DFT results

## MgSnGe2O6 (C2/c), (001) surface, 8.0 Å film
HSE06 results
electron affinity (EA): 3.24 eV

## (001) orthorhombic Rh2B surface (#58), film thickness 6.3 Å
HSE06 results
remark: doubtful: it includes the strain energy of another functional's geometry
specific surface energy: 2.67 J m⁻²

## orthorhombic Ti5Si2N3 (#71)
PET-MAD-S 1.6 (machine-learned potential) results
V/N: 12.1 Å³ per atom

## Ta2Rh (I4/mcm), (101) surface, 11.9 Å film
v2-sregTM results
electronic density of states near the Fermi level (within about 0.2 eV): 0.954 states/eV per atom

## monoclinic InGa5N5As (#8), neutral V_N (site 1 of 5), 36-site supercell
r2SCAN results
average displacement of first-nearest-neighbor atoms away from the defect site: 0.066 Å
largest displacement of a host atom: 0.562 Å

## (110) tetragonal Nb2MoNi surface (#123), film thickness 6.8 Å
vdW-DF-C09 results
remark: doubtful: it includes the strain energy of another functional's geometry
specific surface energy: 2.81 J m⁻²

## triclinic US2O9 (#2)
r2SCAN results
calculated maximum bandgap in the neighbourhood of the Fermi energy: 2.768 eV
calculated gap between the highest occupied and lowest unoccupied levels: 2.768 eV

## rhombohedral Hf3N2 (#167)
SevenNet-l3i5 (machine-learned potential) results
heat of formation: -1.45 eV per atom